DFT results

| formula | space group | system | functional | remark | smallest-magnitude principal value of the ²⁹Si hyperfine tensor [MHz] | ²⁹Si hyperfine parameter A2 (principal values ordered by magnitude) [MHz] | largest-magnitude principal value of the ²⁹Si hyperfine tensor [MHz] |
|---|---|---|---|---|---|---|---|
| 4H-SiC | P63mc | interstitial Ru, 4H polytype, charge +1, spin 1/2, about Cs symmetry, nucleus: Si with 4 C at 1.84 to 1.88 Å, 4.01 Å from the atom with the most spin | HSE06 | the isotropic part lacks core polarization | -62.1 | -62.4 | -80.0 |